1. NbTaLi2O6 in #83: SevenNet-l3i5 (machine-learned potential) lowest optical phonon frequency at Γ (imaginary shown as negative) -207.6 cm⁻¹